First-principles data

* CsCN (R3m): mTASK onset of strong absorption (10 per μm) 8.091 eV, reflectance at 589 nm 3.925 %, refractive index at 589 nm 1.494, extinction coefficient at 589 nm 0.000, refractive index at 193 nm 1.631, extinction coefficient at 193 nm 0.000
* Cu2GeTeSe2 (Cmc21): r2SCAN meta-GGA onset of strong absorption (10 per μm) 1.083 eV, reflectance at 589 nm 35.90 %, refractive index at 589 nm 3.236, extinction coefficient at 589 nm 1.500, refractive index at 193 nm 2.080, extinction coefficient at 193 nm 1.757
* K6OSe2 (P-3m1): r2SCAN meta-GGA onset of strong absorption (10 per μm) 3.236 eV, reflectance at 589 nm 12.37 %, refractive index at 589 nm 2.085, extinction coefficient at 589 nm 0.011, refractive index at 193 nm 1.374, extinction coefficient at 193 nm 1.520
* Ge4SeSTe2 (Pm), 1:1 superlattice: mTASK onset of strong absorption (10 per μm) 1.693 eV, reflectance at 589 nm 37.70 %, refractive index at 589 nm 3.946, extinction coefficient at 589 nm 0.934, refractive index at 193 nm 1.503, extinction coefficient at 193 nm 2.278
* Tl2Ag2SeS (P21/m), 2:2 superlattice: HSE06 hybrid DFT onset of strong absorption (10 per μm) 1.899 eV, reflectance at 589 nm 32.82 %, refractive index at 589 nm 3.544, extinction coefficient at 589 nm 0.674, refractive index at 193 nm 1.922, extinction coefficient at 193 nm 1.843
* Sr2SiGeO6 (Pmma), 2:2 superlattice: GGA-PBEsol onset of strong absorption (10 per μm) 5.618 eV, reflectance at 589 nm 14.28 %, refractive index at 589 nm 2.206, extinction coefficient at 589 nm 0.125, refractive index at 193 nm 2.444, extinction coefficient at 193 nm 0.259
* cubic BAs (F-43m): MGGAC onset of strong absorption (10 per μm) 4.110 eV, reflectance at 589 nm 24.93 %, refractive index at 589 nm 2.995, extinction coefficient at 589 nm 0.000, refractive index at 193 nm 4.873, extinction coefficient at 193 nm 3.991 [measured: refractive index 3.29 (zincblende, 298 K)]
* LiBS2 (I-42d): r2SCAN+D4 onset of strong absorption (10 per μm) 4.890 eV, reflectance at 589 nm 17.52 %, refractive index at 589 nm 2.440, extinction coefficient at 589 nm 0.000, refractive index at 193 nm 3.198, extinction coefficient at 193 nm 1.725
* Zn4S2SeTe (I-4): GGA-PBEsol onset of strong absorption (10 per μm) 2.873 eV, reflectance at 589 nm 25.59 %, refractive index at 589 nm 3.034, extinction coefficient at 589 nm 0.191, refractive index at 193 nm 2.063, extinction coefficient at 193 nm 2.146
* CaBiSbO4 (Cm), 1:1 superlattice: r2SCAN meta-GGA onset of strong absorption (10 per μm) 3.553 eV, reflectance at 589 nm 16.32 %, refractive index at 589 nm 2.355, extinction coefficient at 589 nm 0.000, refractive index at 193 nm 2.204, extinction coefficient at 193 nm 1.359
* Cu4Ge2TeSSe4 (Cm), 1:1 superlattice: HSEsol onset of strong absorption (10 per μm) 1.422 eV, reflectance at 589 nm 33.62 %, refractive index at 589 nm 3.252, extinction coefficient at 589 nm 1.232, refractive index at 193 nm 2.310, extinction coefficient at 193 nm 1.619
* ScN (P42/mnm): GGA-PBEsol onset of strong absorption (10 per μm) 3.054 eV, reflectance at 589 nm 23.32 %, refractive index at 589 nm 2.868, extinction coefficient at 589 nm 0.000, refractive index at 193 nm 2.198, extinction coefficient at 193 nm 1.963 [measured: ScN (Fm-3m): refractive index 2.46]
* ScGaInAlN4 (Pm), 1:1 superlattice: WC (remark: doubtful: the cells may differ in a second way, such as a distortion that only some of them made, so their differences needn't come from the stated change) onset of strong absorption (10 per μm) 3.242 eV
* Be4CoAl (F-43m): mBJ onset of strong absorption (10 per μm) 0.940 eV, reflectance at 589 nm 48.62 %, refractive index at 589 nm 4.114, extinction coefficient at 589 nm 2.424, refractive index at 193 nm 1.669, extinction coefficient at 193 nm 2.471
* GaVO4 (I-4): GGA-PBEsol onset of strong absorption (10 per μm) 3.662 eV, reflectance at 589 nm 10.08 %, refractive index at 589 nm 1.931, extinction coefficient at 589 nm 0.000, refractive index at 193 nm 1.168, extinction coefficient at 193 nm 0.674
* HfZrSn2S8 (P2/m), 1:1 superlattice: r2SCAN+D3(BJ) onset of strong absorption (10 per μm) 2.005 eV, reflectance at 589 nm 30.87 %, refractive index at 589 nm 3.390, extinction coefficient at 589 nm 0.585, refractive index at 193 nm 2.588, extinction coefficient at 193 nm 2.116
* SiGe (P21), 2:2 superlattice: r2SCAN meta-GGA onset of strong absorption (10 per μm) 1.578 eV, reflectance at 589 nm 56.54 %, refractive index at 589 nm 6.414, extinction coefficient at 589 nm 2.016, refractive index at 193 nm 0.946, extinction coefficient at 193 nm 2.732
* post-perovskite MgGeO3 (Cmcm): evGW0@r2SCAN onset of strong absorption (10 per μm) 6.704 eV, reflectance at 589 nm 8.170 %, refractive index at 589 nm 1.800, extinction coefficient at 589 nm 0.000, refractive index at 193 nm 2.047, extinction coefficient at 193 nm 0.121 [measured: MgGeO3 (phase not stated): refractive index 1.759 (at 589 nm, greatest principal value)]
* LiSeAsS (Pm): DFT-LDA onset of strong absorption (10 per μm) 0.602 eV, refractive index at 589 nm 2.352, refractive index at 193 nm 2.063, extinction coefficient at 193 nm 1.868
* Cu2GeSSe2 (Cmc21): N12 onset of strong absorption (10 per μm) 1.065 eV, reflectance at 589 nm 33.18 %, refractive index at 589 nm 3.143, extinction coefficient at 589 nm 1.285, refractive index at 193 nm 2.244, extinction coefficient at 193 nm 1.653
* KInO2 (P63/mmc): MGGAC onset of strong absorption (10 per μm) 4.295 eV, reflectance at 589 nm 9.353 %, refractive index at 589 nm 1.881, extinction coefficient at 589 nm 0.000, refractive index at 193 nm 2.099, extinction coefficient at 193 nm 0.430
* ZrSnSi2O8 (I-4), 1 + 1 superlattice: r2SCAN meta-GGA onset of strong absorption (10 per μm) 4.479 eV, reflectance at 589 nm 11.78 %, refractive index at 589 nm 2.045, extinction coefficient at 589 nm 0.000, refractive index at 193 nm 2.317, extinction coefficient at 193 nm 0.504
* KTaO3 (Pm-3m): HSE06 hybrid DFT (remark: doubtful: two programs disagree under PBEsol) onset of strong absorption (10 per μm) 4.372 eV, refractive index at 193 nm 2.165, extinction coefficient at 193 nm 0.963 [measured: refractive index 2.24 (cubic perovskite, at 633 nm, 298 K)]
* Al2SSe2 (I41md): r2SCAN meta-GGA onset of strong absorption (10 per μm) 4.527 eV, reflectance at 589 nm 15.26 %, refractive index at 589 nm 2.282, extinction coefficient at 589 nm 0.000, refractive index at 193 nm 2.673, extinction coefficient at 193 nm 1.856
* K6OSeS (P3m1), 1 + 1 superlattice: mBJ onset of strong absorption (10 per μm) 5.276 eV, reflectance at 589 nm 7.126 %, refractive index at 589 nm 1.728, extinction coefficient at 589 nm 0.000, refractive index at 193 nm 2.539, extinction coefficient at 193 nm 0.970
* GeSeS (P-4m2), 2:2 superlattice: HSEsol onset of strong absorption (10 per μm) 3.592 eV, reflectance at 589 nm 20.59 %, refractive index at 589 nm 2.660, extinction coefficient at 589 nm 0.059, refractive index at 193 nm 2.350, extinction coefficient at 193 nm 2.079
* BaSrCd2Bi2H2 (P4mm), 1:1 superlattice: M08-SO onset of strong absorption (10 per μm) 3.693 eV, reflectance at 589 nm 25.33 %, refractive index at 589 nm 3.026, refractive index at 193 nm 2.004, extinction coefficient at 193 nm 3.025
* Y2TaNbO8 (P2/c), 2:2 superlattice: GGA-PBEsol (remark: doubtful: the cell's symmetry or starting geometry may have kept it from a lower structure) onset of strong absorption (10 per μm) 4.376 eV
* MgSnO3 (Cmcm): revM11 onset of strong absorption (10 per μm) 10.29 eV, reflectance at 589 nm 5.565 %, refractive index at 589 nm 1.617, extinction coefficient at 589 nm 0.000, refractive index at 193 nm 1.695, extinction coefficient at 193 nm 0.000
* TiGeO4 (P-421m), 2 + 2 superlattice: TASK onset of strong absorption (10 per μm) 3.875 eV, reflectance at 589 nm 15.30 %, refractive index at 589 nm 2.285, extinction coefficient at 589 nm 0.000, refractive index at 193 nm 2.073, extinction coefficient at 193 nm 0.572
* Cs2LaScCd2S6 (C2/m), 1 + 1 superlattice: HSE06 hybrid DFT onset of strong absorption (10 per μm) 3.860 eV, reflectance at 589 nm 15.00 %, refractive index at 589 nm 2.264, extinction coefficient at 589 nm 0.000, refractive index at 193 nm 2.079, extinction coefficient at 193 nm 1.245
* SrPbH2O2ClBr (P3m1), 2:2 superlattice: HSE06 hybrid DFT onset of strong absorption (10 per μm) 4.878 eV, reflectance at 589 nm 9.823 %, refractive index at 589 nm 1.913, extinction coefficient at 589 nm 0.000, refractive index at 193 nm 2.144, extinction coefficient at 193 nm 1.015